First-principles data

HfNF [Pmmn]
functional: HSE06
calculated band-gap energy: 3.5 eV

K2Pd3ThS6 [Fmmm, #69]
functional: r2SCAN+rVV10
calculated band-gap energy: 1.3 eV

C5H6N2OS [P21/c, #14]
functional: HSE06
calculated band-gap energy: 3.7 eV

Cs2La2PaS6 [C2/m, #12]
functional: r2SCAN+rVV10
calculated band-gap energy: 0.7 eV